Simulation summary

heavily doped SiGe (F-43m) with 3.12% substitution of Si by Sn ([Sn] = 7.3×10²⁰ cm⁻³), neutral dopants arranged periodically in an ordered alloy, fixed undoped r2SCAN cell, without spin-orbit interaction
functional: r²SCAN
remark: not checked against measurements
rms electron–impurity matrix element times supercell volume at momentum transfer 0.57 Å⁻¹, 0.04 eV from the band edge: 21 eV Å³

carbon-doped germanium (Fd-3m) with a substitutional dopant concentration of 2.0×10²⁰ cm⁻³ (0.463 at.%), neutral dopants in a periodic supercell, undoped r2SCAN lattice parameters, without SOC, CBM taken at L
functional: TASK on r²SCAN geometries
remark: not checked against measurements
rms electron–impurity matrix element times supercell volume at momentum transfer 1.11 Å⁻¹, 0.03 eV from the band edge: 160 eV Å³

Ia-3 phase of In2O3 with zirconium incorporated at 3.12% of its indium sites (9.5×10²⁰ dopants per cm³), neutral dopants periodically arranged on sites of symmetry 2 with 6-fold oxygen coordination, undoped lattice constants from r2SCAN, SOC omitted
functional: TASK on r²SCAN geometries
remark: not checked against measurements; another form is close in energy, and other methods may prefer it
rms electron–impurity matrix element times supercell volume at momentum transfer 0.62 Å⁻¹, 1.21 eV from the band edge: 46 eV Å³

InGaZnO4 (R3m) with Ti on 4% of the Ga sites (4.9×10²⁰ cm⁻³), crystal with Ga and Zn in separate layers, periodic array of neutral dopants, at the undoped r2SCAN lattice, no spin-orbit coupling
functional: r²SCAN
remark: not checked against measurements
rms electron–impurity matrix element times supercell volume at momentum transfer 0.50 Å⁻¹, 0.80 eV from the band edge: 44 eV Å³